Simulation summary

Formula, Symmetry, System, Theory, Remark, Result
diamond cubic elemental silicon, No. 227, "C_Si–Hᵢ pair, ground-state configuration in each charge state", hybrid DFT (HSE06), a charge isn't stable at this strain, "change in defect formation energy at -2% biaxial strain in the (001) plane, most favorable orientation, charge state -1, Fermi level at the VBM -326 meV; change in defect formation energy at +2% biaxial strain in the (001) plane, most favorable orientation, charge state -1, Fermi level at the VBM -21 meV"
3C-carborundum, -, "B_C–Hᵢ pair, ground-state configuration in each charge state", hybrid DFT (HSE06), a charge isn't stable at this strain; not checked against measurements, "change in defect formation energy at -2% biaxial strain in the (001) plane, most favorable orientation, charge state +1, Fermi level at the VBM 215 meV; change in defect formation energy at +2% biaxial strain in the (001) plane, most favorable orientation, charge state +1, Fermi level at the VBM -119 meV; change in defect formation energy at -1% strain under uniaxial stress along [110] for charge state +1, most favorable orientation, Fermi level at the VBM 82 meV; change in defect formation energy at +1% strain under uniaxial stress along [110] for charge state +1, most favorable orientation, Fermi level at the VBM -73 meV"